First-principles data

With DFT-HSE06, we obtain for the (010) surface of La6Co2N [C2/m] (5.7 Å film) (remark: doubtful: it includes the strain energy of another functional's geometry) a surface formation energy of 0.66 J m⁻².